At the LDA level, ScGe₂SbTe₅ [P3m1] shows a G_VRH of 31.50 GPa, an E_VRH of 77.62 GPa, an elastic stiffness c11 of 93.71 GPa and an elastic stiffness c12 of 24.16 GPa.